{"compound": "the reaction Ru(EtCp)2* → Ru(EtCp)* + (EtCp)* on Ru(10-15) precovered with 1.2 (EtCp) per nm²", "system": "1.69 nm² cell", "method": "r2SCAN+rVV10//rev-vdW-DF2", "remark": "the same calculation in rev-vdW-DF2 missed its lab check on clean surfaces' barriers; an adsorbate's ring lies on the surface, and has nearly left its metal; an adsorbed state may be short-lived; the barrier may be far too high, as the path may not begin at the reactant's lowest pose", "activation barrier from the adsorbed reactant [eV]": 0.37}
{"compound": "reaction Ir(C2H4)2(acac)* → Ir(C2H4)(acac)* + C2H4* on Ir(111) precovered with 23.0 B per nm²", "system": "1.61 nm² cell, acac: acetylacetonate", "method": "optB88-vdW//rev-vdW-DF2", "remark": "the same calculation in rev-vdW-DF2 missed its lab check on clean surfaces' barriers; the layer has a lower arrangement that the search missed; the search may have missed a lower arrangement of the layer; DFT didn't follow the whole path", "activation barrier from the adsorbed reactant [eV]": 0.89, "energy of the transition state relative to the gas-phase reactant [eV]": -1.85}
{"compound": "the reaction CH3OH* → CH2OH* + H* on Rh(111) precovered with 1.9 (Cp) per nm²", "system": "1.57 nm² cell", "method": "optB88-vdW//rev-vdW-DF2", "remark": "the same calculation in rev-vdW-DF2 missed its lab check on clean surfaces' barriers", "activation barrier from the adsorbed reactant [eV]": 0.77, "reverse activation barrier from the separately adsorbed products [eV]": 0.76}
{"compound": "the reaction AlH(CH3)Cl* → AlH(CH3)* + Cl* on Al/Ru-terminated RuAl(110)", "method": "rev-vdW-DF2", "remark": "this method missed its lab check", "activation barrier from the adsorbed reactant [eV]": 0.08, "energy of the transition state relative to the gas-phase reactant [eV]": -2.84}